First-principles data

Formula, Space group, Case, Theory, Result
triclinic CaCdO6Si2, "P-1, triclinic", -, DFT (r2SCAN), distance to the next valence band 0.00 eV
monoclinic Ca2H10Mg3, "C2/m, monoclinic", -, DFT (r2SCAN), hole mass (at 4° from c) 0.61 m_e; hole mass (along b) 1.3 m_e; hole mass (at 4° from the normal to the bc plane) 1.8 m_e
trigonal CrI6Sc, "P-31m, trigonal", -, r2SCAN+U+rVV10, calculated band gap 1.18 eV
hexagonal AgAl2PtTi2, "P-6m2, hexagonal", -, DFT (r2SCAN), states at the Fermi level 0.44 per eV per atom
monoclinic Au8CuIn2, "C2/m, monoclinic", -, DFT (r2SCAN), "electrons per atom (filled shells, In 5p) 2.5; band centre from the Fermi level (filled shells, In 5p) -4.19 eV"
hexagonal BaGe2Pd4Sr, "P-6m2, hexagonal", -, DFT (r2SCAN), permittivity at 633 nm (ε1) -3.3; permittivity at 633 nm (ε2) 8.4
monoclinic AgAu2Cs6I3, "C2/m, monoclinic", -, r2SCAN+rVV10, formation energy -0.91 eV per atom
monoclinic Mg2O6VW, "P2_1/c, monoclinic", -, r2SCAN+U, distance to the next valence band of its spin 0.07 eV
orthorhombic Al5Pt3Sc2, "Cmc2_1, orthorhombic", -, DFT (r2SCAN), volume 16.9 Å³ per atom
orthorhombic Ag2Te3, "Immm, orthorhombic", -, r2SCAN+rVV10, absorption of a small sphere in water (400 to 700 nm) 34 μm²/μm³; absorption of a small sphere in water (700 to 1350 nm) 1.3 μm²/μm³
tetragonal Cu2PTi, "I4_1/amd, tetragonal", -, DFT (r2SCAN), bulk modulus 168 GPa
orthorhombic Al2Ir, "Cmcm, orthorhombic", -, DFT (r2SCAN), colour CIELAB (L*) 70; colour CIELAB (a*) 1; colour CIELAB (b*) 3; colour CIELAB (C*) 3
orthorhombic CsCuO, "Cmcm, orthorhombic", -, r2SCAN + spin-orbit coupling, valence spin splitting 0.00 meV; valence spin splitting coefficient α 0.00 eV Å; conduction spin splitting 0.00 meV; conduction spin splitting coefficient α 0.00 eV Å
Pb2P3O10, Cm, -, DFT (r2SCAN), states at Fermi level with spin-orbit coupling 0.32 per eV per atom
monoclinic Ca2InPt2Sn3, "Cm, monoclinic", -, DFT (r2SCAN), elastic constant (C11) 109 GPa; elastic constant (C12) 43.0 GPa; elastic constant (C13) 37.5 GPa; elastic constant (C22) 140 GPa; elastic constant (C23) 82.9 GPa; elastic constant (C33) 104 GPa
Cs5TaO4F2, Amm2, -, r2SCAN+rVV10, mean Bader charge (Cs) 0.86 e; mean Bader charge (Ta) 2.72 e; mean Bader charge (O) -1.31 e; mean Bader charge (F) -0.88 e
RuRhPt2, I-4m2, 99Ru Mössbauer spectrum, DFT (r2SCAN), isomer shift against Ru metal (Ru) -0.30 mm/s; quadrupole coupling (Ru) 0.06 mm/s; field gradient Vzz (Ru) 0.84 ×10²¹ V/m²; field gradient's asymmetry (Ru) 0.00
Fe2Pd8Ag, C2/m, -, DFT (r2SCAN), magnetic moment 0.82 μB per atom
cubic InNi4Zr, "F-43m, cubic", -, DFT (r2SCAN), mean field temperature 7.5 K; Curie Weiss temperature 7.5 K; magnon bandwidth 96 meV
monoclinic As2GeSSc4, "P2/m, monoclinic", -, DFT (r2SCAN), plasma frequency 2.33 eV; rms Fermi velocity 5.33 ×10⁵ m/s; resistivity times mean free path 52.2 ×10⁻¹⁶ Ω m²; lowest plasma frequency 2.05 eV; highest plasma frequency 2.64 eV; resistivity times mean free path along best axis 46.0 ×10⁻¹⁶ Ω m²
orthorhombic RuScSn, "Cmcm, orthorhombic", -, DFT (r2SCAN), "electrons per atom (filled shells, Sc 3d) 1.8; band centre from the Fermi level (filled shells, Sc 3d) -2.02 eV; electrons per atom (filled shells, Ru 4d) 7.5; band centre from the Fermi level (filled shells, Ru 4d) -2.16 eV; electrons per atom (filled shells, Sn 5s) 1.4; band centre from the Fermi level (filled shells, Sn 5s) -7.89 eV"
orthorhombic Mo5SiV6, "Immm, orthorhombic", -, DFT (r2SCAN), states at the Fermi level 0.60 per eV per atom
trigonal F6KNaPa, "P-3, trigonal", -, DFT (r2SCAN), electron density of states mass 40 m_e; effective density of conduction states at 300 K 6.3e+21 per cm³; distance to the next conduction band of its spin 0.11 eV; hole density of states mass 38 m_e; effective density of valence states at 300 K 5.9e+21 per cm³
monoclinic RuSc3Zr, "C2/m, monoclinic", -, DFT (r2SCAN), nearest neighbours (Zr–Ru) 2.69 Å; nearest neighbours (Sc–Ru) 2.74 Å; nearest neighbours (Sc–Zr) 3.08 Å